Formula; System; Functional; Transition-state Bader charge of the reacting Li atom [e]; Transition-state Bader charge of the reacting F atom [e]; Transition-state Bader charge of the reacting Si atom [e]; Transition-state Bader charge of the reacting I atom [e]
LiF(100); ligand transfer F* + SiI(CH3)3 → I* + SiF(CH3)3, which hands I to a top Li atom (originally bonded to 5 F), 1.18 nm² cell; r²SCAN+rVV10; 0.91; -0.93; 2.83; -0.66